Calculated properties

Ni₃Pd₃PtFe [Pmm2, #25] was studied in SevenNet-0 (machine-learned potential), where its Hill shear modulus equals 50.28 GPa, its Hill-averaged Young's modulus equals 138.7 GPa, its VRH Poisson's ratio equals 0.379, its speed of sound (longitudinal, polycrystalline) equals 4.734 km s⁻¹, its polycrystalline shear wave velocity equals 2.087 km s⁻¹ and its elastic Debye temperature θD equals 295.2 K. Ga₅InTe₃Se₃ [Cm, #8] (at 1 GPa) was studied in HSE06+D3(BJ), where its calculated minimum direct band gap equals 1.587 eV. CoRh₃ [P6₃/mmc, #194] was studied in PET-OMat-S (machine-learned potential) (remark: without LO-TO splitting), where its highest phonon wavenumber at q = 0 (without LO–TO splitting) equals 244 1/cm. Ti₂TaS₂Se₄ [Cm, #8] (-1% biaxial strain in the (001) plane) was studied in r2SCAN+D3(BJ), where its D(E) averaged from about 0.2 eV below to about 0.2 eV above EF equals 0.404 states/eV per atom, its total energy per atom referenced to zero strain equals 2.253 meV atom⁻¹ and its average in-plane normal stress (+ tensile, − compressive) equals -1.691 GPa. Within HSE06, MnMg₃N₂O [P4/mmm, #123] is found to have a magnetization M of 0.63 μB/atom. Sn₂Ni₂TaY [R3m, #160] was studied in PBEsol, where its volume equals 19.0 Å3/atom. Within r²SCAN, chalcopyrite CdGeAs2 [I-42d] is found to have a unit cell dimension a of 5.984 Å, a lattice parameter c of 11.31 Å, a density of 5.494 g/cm^3, a mean NN distance of 2.498 Å, a minimum first-shell coordination distance d_min of Ge of 2.447 Å and a longest Ge–X distance (X = first-shell neighbor) of 2.447 Å. Experimentally, it has a = 5.943 Å and a density of 5.6 g/cm³ (chalcopyrite, pycnometric). Within r²SCAN, silver orthotellurate [R-3, #148] is found to have a unit cell dimension a of 10.27 Å, a lattice parameter c of 6.102 Å, a density of 7.788 g/cm^3 and a mean NN distance of 2.052 Å.